Simulation summary

amorphous InGaZnO4 of low density (5.53 g/cm³), In atom (bonded to 5 O; 2.74 Å from the defect) at an O vacancy holding two H (charge +2; as one H on metal and a hydroxyl; the missing O was bonded to 2 In and 1 Zn; nearest metals In at 2.1 Å, In at 2.1 Å, Zn at 2.6 Å, Zn at 3.6 Å and Zn at 3.6 Å) / LAK on r2SCAN geometries (remark: such values missed their lab check, which had only other elements; a learned potential made the glass; the sign means little, as η is near 1) / quadrupole coupling C_Q of ¹¹⁵In 140 MHz
amorphous In2O3, In atom (bonded to 5 O and 1 H; to 5 O without the defect; 2.02 Å from the defect) at interstitial H (charge -1; as H on metal; nearest metals In at 1.9 Å, In at 2.0 Å, In at 2.8 Å, In at 2.8 Å and In at 3.1 Å) / LAK on r2SCAN geometries (remark: such values missed their lab check, which had only other elements; a learned potential made the glass; usually not the lowest form at this charge; includes a lasting rearrangement of the glass) / quadrupole coupling C_Q of ¹¹⁵In -110 MHz
amorphous In-Zn oxide (In:Zn = 5:1), In atom (bonded to 5 O; 3.39 Å from the defect) at an O vacancy (charge 0; the missing O was bonded to 3 In; nearest metals In at 1.9 Å, In at 2.5 Å, In at 2.5 Å, In at 3.1 Å and In at 3.3 Å) / HSE06 on r2SCAN geometries (remark: such values missed their lab check, which had only other elements; a learned potential made the glass; it may ionize in a larger cell) / quadrupole coupling C_Q of ¹¹⁵In -218 MHz
a-InGaZnO (In:Ga:Zn = 5:1:6), In atom (bonded to 6 O at 2.06 to 2.33 Å), sample 1, generated by quenching, no defect introduced / r2SCAN with semicore states (remark: such values missed their lab check, which had only other elements; a learned potential made the glass) / quadrupole coupling C_Q of ¹¹⁵In -181 MHz
a-InGaZnO (In:Ga:Zn = 4:1:1), In atom (bonded to 5 O at 2.04 to 2.24 Å), sample 3, generated by quenching, no defect introduced / LAK on r2SCAN geometries (remark: such values missed their lab check, which had only other elements; a learned potential made the glass) / quadrupole coupling C_Q of ¹¹⁵In 222 MHz
a-InGaZnO (In:Ga:Zn = 2:1:1), In atom (neighbours O at 2.05, 2.13, 2.19, 2.24 and 2.36 Å; H at 1.91 Å; nearest metal Ga at 3.06 Å; 1.91 Å from the defect) at an O vacancy holding two H (charge 0; as two H on metals; the missing O was bonded to 3 In and 1 Zn; nearest metals In at 2.0 Å, In at 2.2 Å, In at 2.3 Å, Zn at 3.1 Å and Ga at 3.6 Å) / LAK on r2SCAN geometries (remark: such values missed their lab check, which had only other elements; a learned potential made the glass) / quadrupole coupling C_Q of ¹¹⁵In 234 MHz / field-gradient asymmetry η 0.81
a-In-Ga-O (cation ratio In:Ga = 1:1), In atom (bonded to 5 O; 3.89 Å from the defect) at an O vacancy holding one H (charge +1; as H on metal; the missing O was bonded to 2 In and 1 Ga; nearest metals In at 1.8 Å, In at 2.0 Å, Ga at 2.8 Å, In at 3.6 Å and Ga at 3.7 Å) / LAK on r2SCAN geometries (remark: such values missed their lab check, which had only other elements; a learned potential made the glass; includes a lasting rearrangement of the glass; the sign means little, as η is near 1) / quadrupole coupling C_Q of ¹¹⁵In 212 MHz
a-InGaZnO (In:Ga:Zn = 2:1:2), In atom (bonded to 6 O at 2.08 to 2.31 Å), sample 3, generated by quenching, no defect introduced / DFT (r2SCAN) (remark: such values missed their lab check, which had only other elements; a learned potential made the glass) / quadrupole coupling C_Q of ¹¹⁵In 120 MHz / field-gradient asymmetry η 0.19
amorphous In-Ga-Zn oxide (In:Ga:Zn = 4:2:3), In atom (neighbours O at 2.08, 2.18, 2.27, 2.30, 2.50 and 2.60 Å; H at 1.84 Å; nearest metal Ga at 3.06 Å; 1.84 Å from the defect) at an O vacancy holding one H (charge -1; as H on metal; the missing O was bonded to 2 In and 1 Ga; nearest metals In at 1.9 Å, In at 2.1 Å, Ga at 2.9 Å, In at 3.1 Å and Ga at 3.2 Å) / LAK on r2SCAN geometries (remark: such values missed their lab check, which had only other elements; a learned potential made the glass; it may ionize in a larger cell; metals trap two of the electrons, and in HSE06 such forms are almost never as stable as charge +1; includes a lasting rearrangement of the glass) / quadrupole coupling C_Q of ¹¹⁵In -222 MHz / field-gradient asymmetry η 0.56
a-In-Ga-O (cation ratio In:Ga = 2:1), In atom (bonded to 5 O and 1 H; to 6 O without the defect; 2.18 Å from the defect) at an O vacancy holding two H (charge +2; as one H on metal and a hydroxyl; the missing O was bonded to 4 In; nearest metals In at 2.1 Å, In at 2.2 Å, In at 2.3 Å, In at 2.6 Å and In at 3.6 Å) / LAK on r2SCAN geometries (remark: such values missed their lab check, which had only other elements; a learned potential made the glass; the sign means little, as η is near 1) / quadrupole coupling C_Q of ¹¹⁵In 217 MHz
a-In-Ga-O (cation ratio In:Ga = 3:1), In atom (bonded to 6 O at 2.11 to 2.50 Å), sample 3, generated by quenching, no defect introduced / r2SCAN with semicore states (remark: such values missed their lab check, which had only other elements; a learned potential made the glass) / quadrupole coupling C_Q of ¹¹⁵In 246 MHz
a-In-Zn-O (cation ratio In:Zn = 1:1), In atom (bonded to 5 O at 2.06 to 2.24 Å), sample 2, generated by quenching, no defect introduced / DFT (r2SCAN) (remark: such values missed their lab check, which had only other elements; a learned potential made the glass) / quadrupole coupling C_Q of ¹¹⁵In 293 MHz / field-gradient asymmetry η 0.86
a-InGaZnO (In:Ga:Zn = 1:1:2), In atom (bonded to 5 O at 2.10 to 2.25 Å), sample 1, generated by quenching, no defect introduced / LAK on r2SCAN geometries (remark: such values missed their lab check, which had only other elements; a learned potential made the glass; the sign means little, as η is near 1) / quadrupole coupling C_Q of ¹¹⁵In 210 MHz
amorphous In-Ga-Zn oxide (In:Ga:Zn = 5:1:3), In atom (bonded to 5 O; 2.89 Å from the defect) at interstitial H (charge +1; as a hydroxyl; nearest metals Zn at 2.4 Å, In at 2.7 Å, In at 2.9 Å, In at 2.9 Å and In at 2.9 Å) / DFT (r2SCAN) (remark: such values missed their lab check, which had only other elements; a learned potential made the glass; includes a lasting rearrangement of the glass) / quadrupole coupling C_Q of ¹¹⁵In -217 MHz / field-gradient asymmetry η 0.27
amorphous In-Ga-Zn oxide (In:Ga:Zn = 3:1:2), In atom (bonded to 5 O; 3.59 Å from the defect) at interstitial H (charge -1; as H on metal; nearest metals In at 1.7 Å, Zn at 2.4 Å, Zn at 2.4 Å, Zn at 2.5 Å and In at 2.8 Å) / DFT (r2SCAN) (remark: such values missed their lab check, which had only other elements; a learned potential made the glass; usually not the lowest form at this charge) / quadrupole coupling C_Q of ¹¹⁵In -248 MHz / field-gradient asymmetry η 0.66
a-InGaZnO (In:Ga:Zn = 10:1:1), In atom (bonded to 5 O; 2.83 Å from the defect) at an O vacancy (charge +2; the missing O was bonded to 4 In; nearest metals In at 2.3 Å, In at 2.4 Å, In at 2.4 Å, In at 2.8 Å and In at 3.4 Å) / HSE06 on r2SCAN geometries (remark: such values missed their lab check, which had only other elements; a learned potential made the glass) / quadrupole coupling C_Q of ¹¹⁵In -444 MHz